Simulation summary

According to HSE06 on r2SCAN+rVV10 geometries, a free-standing (100) film of 6 cation layers cut from polar orthorhombic (Pca21) HfO2 (polar axis c, with 2 × (O added as a peroxide) on each face per 25 Å² cell) (remark: not checked against measurements) has a surface energy (mean of both faces, relative to the crystal and free O2 at 0 K) of 2.23 J/m2, an energy relative to the bulk monoclinic (P21/c) phase and free O2 at 0 K of 657.8 meV per cation, an energy of the crystal that it was cut from relative to the bulk monoclinic (P21/c) phase of 72.4 meV per cation, an energy change from the bare film (per O added as a peroxide, taking up O2, negative if favorable) of 0.554 eV, a magnitude of the difference between its faces' vacuum levels of 0.00 eV and a change in ionisation energy from the bare film (from the bulk band edge, mean of both faces) of 1.21 eV. At the r2SCAN on r2SCAN+rVV10 geometries level, a free-standing (110) film of 6 cation layers cut from tetragonal (P42/nmc) Hf0.5Zr0.5O2 (indexed on a 3.6 × 3.6 × 5.2 Å cell, Hf and Zr in alternate planes, at +1.5% biaxial strain, bare, held to its symmetry) (remark: not checked against measurements; keeps its phase only while its symmetry is held) shows a surface energy (mean of both faces, relative to the equally strained crystal) of 2.02 J/m2, an energy relative to the bulk monoclinic (P21/c) phase without strain of 692.7 meV per cation and a magnitude of the difference between its faces' vacuum levels of 0.00 eV. According to HSE06 on r2SCAN+rVV10 geometries, an unsupported 3-cation-layer slab model of the brookite TiO2 (010) surface (indexed on a 9.2 × 5.4 × 5.1 Å cell, bare) (remark: not checked against measurements) has a surface energy (mean of both faces) of 0.89 J/m2 and a magnitude of the difference between its faces' vacuum levels of 0.00 eV. At the r2SCAN+rVV10 level, a free-standing (010) film of 6 cation layers cut from antipolar orthorhombic (Pbca) ZrO2 (indexed on a 10.1 × 5.3 × 5.1 Å cell, with 2 × (O replaced by NH) on each face per 51 Å² cell) (remark: not checked against measurements) shows a surface energy (mean of both faces, relative to the crystal and free NH3 and H2O at 0 K) of 2.63 J/m2, an energy relative to the bulk monoclinic (P21/c) phase and free NH3 and H2O at 0 K of 721.9 meV per cation, an energy of the crystal that it was cut from relative to the bulk monoclinic (P21/c) phase of 21.0 meV per cation and an energy change from the bare film (per O replaced by NH, taking up NH3 and giving off H2O, negative if favorable) of 1.049 eV.